Computed values

With PBEsol, we obtain for randomly placed C atoms on Si sites in TiSi2 [Fddd] (2.9 per 100 lattice sites, or 4% of the Si sites) a density of states at the Fermi level of 0.38 states/(eV atom). With transition-state theory on optB88-vdW//r²SCAN+rVV10, we obtain for bis(cyclopentadienyl)ruthenium adsorbed on a full inhibitor layer of trimethoxy(propyl)silane (bound by Si(nPr)(OMe)3 + H* → SiC5H13O2* + CH4O; 2.8 per nm²), less one molecule per cell, on amorphous SiO2 with 4.1 OH per nm² (1.45 nm² cell, gas at 10 Pa) (remark: not checked against measurements; one patch of a glass that a learned potential made; the slab has a lower form; with estimated vibrations) a log10 of the equilibrium fractional coverage by the intact molecule, ignoring reactions (250 °C) of -3.9. With B2GP-PLYP-D3(BJ)//ωB97X-D3(BJ), we obtain for the gas-phase dissociative electron attachment e⁻ + MoF6 → MoF5⁻ + F (remark: not checked against measurements) a thermochemical threshold energy at 0 K of 0.52 eV. With harmonic transition-state theory on optB88-vdW//rev-vdW-DF2, we obtain for *CH3C(CH2)C(CH2)(CH3)O + *O → *CH3C(CH2)(O)C(CH2)CH2 + *OH on Ru(10-11) (remark: the same calculation in rev-vdW-DF2 missed its lab check on barriers) a log10 of the forward rate constant in s⁻¹ (200 °C, per site at unit coverages) of -1.3, a log10 of the forward rate constant in s⁻¹ (300 °C, per site at unit coverages) of 1.2, a log10 of the forward rate constant in s⁻¹ (400 °C, per site at unit coverages) of 3.0 and a log10 of the backward rate constant in s⁻¹ (300 °C, per site at unit coverages) of 2.5. With r²SCAN with semicore states, we obtain for a Ga atom (bonded to 5 O at 1.80 to 2.19 Å) in a-InGaZnO4 (cooling rate 3 K/ps) (pristine, quenched model 7) (remark: such values missed their lab check; a learned potential made the glass) a quadrupole coupling C_Q of ⁷¹Ga of 20.8 MHz. With B2GP-PLYP-D3(BJ)//ωB97X-D3(BJ), we obtain for gaseous RhI (name: rhodium monoiodide) (remark: the singlet is spin-contaminated, so the true gap is probably about twice this) an electronic energy of the singlet relative to the triplet of 0.38 eV. With PBE0-D3(BJ)//ωB97X-D3(BJ), we obtain for the dissociation of ReH3 into ReH2 and H in the gas phase (remark: not checked against measurements; a ground state's spin is unsure) a bond dissociation energy at 0 K of 2.60 eV. With HISS, we obtain for Mn_i in Ge (germanium) (total magnetic moment 5 μB for q = +2 and 4 μB for q = +1) (remark: such values missed their lab check) a relaxation energy (charge +2, from the geometry of charge +1) of 0.08 eV, a Huang Rhys factor (charge +2, from the geometry of charge +1) of 5.1, an effective phonon energy (charge +2, along the +2/+1 configuration coordinate) of 16 meV, a relaxation energy (charge +1, from the geometry of charge +2) of 0.08 eV, a Huang Rhys factor (charge +1, from the geometry of charge +2) of 4.8 and an effective phonon energy (charge +1, along the +2/+1 configuration coordinate) of 16 meV. With ωB97X-D3(BJ), we obtain for gaseous IrOBr4⁻ (triplet, anion of: tetrabromooxoiridium) a Ir-O distance of 1.722 Å, a Ir-Br distance (center to ligand) of 2.447 Å, a smallest Br-Ir-Br angle of 88 degrees, a largest Br-Ir-Br angle of 161 degrees and a Br-Ir-O angle of 99 degrees. With a mean-field microkinetic model on optB88-vdW//rev-vdW-DF2 (worse than guessing on published processes), we obtain for the (MeCp)Ir(CHD)/N2H4 thermal ALD process for Ir on Ir(211) (doses: 10 Pa for 2 s then 100 Pa for 10 s, with 5 s purges, chd: 1,3-cyclohexadiene) (remark: this model missed its lab check; every site acts as a step edge in the model; the precursor already loosens a ligand as it lands; the model has no sink for the precursor's carbon, so any that stays limits growth; unlimited, CVD-like growth from an endless supply of gas, with solid C favoured) a net Ir growth per cycle (100 °C) of 1.8 atoms/nm², a net Ir growth per cycle (200 °C) of 1.8 atoms/nm², a net Ir growth per cycle (300 °C) of 46 atoms/nm² and a net Ir growth per cycle (400 °C) of 53 atoms/nm². With DD-r²SCAN, we obtain for an In_Si-Cu_i pair in Si (silicon) (lowest formation energy configuration for each q) a relaxation volume (charge 0) of 16.5 Å³, a slope of the formation energy with tensile biaxial strain in the (001) plane (charge 0, minimum over orientations) of -133 meV/%, a slope of the formation energy with tensile biaxial strain in the (001) plane (charge 0, maximum over orientations) of -122 meV/%, a slope of the formation energy with tensile strain under uniaxial stress along [110] (charge 0, minimum over orientations) of -62 meV/% and a slope of the formation energy with tensile strain under uniaxial stress along [110] (charge 0, maximum over orientations) of -53 meV/%. Calculations on La_i in a-SiCN:H ([H] = 39 at.%) (EF at midgap) with HSE06 on r²SCAN geometries (remark: not checked against measurements; the glass is a bond-switching model) yield a most stable charge state of 1 e.